Computed values

NaGaSeS in Cc by r2SCAN+rVV10 shifted to the HSE06 gap → n(0) 2.22, ε_inf 4.92, real refractive index (589 nm) 2.33, optical birefringence (λ → ∞) 0.127, Δn at 589 nm 0.137, V-number 15
AlScCO in P6_3mc by r2SCAN shifted to the HSE06 gap → n(0) 2.54, ε_inf 6.46, real refractive index (589 nm) 2.71, optical birefringence (λ → ∞) 0.215, Δn at 589 nm 0.297, direct-transition absorption onset at α = 1 × 10⁴ cm⁻¹ 3.48 eV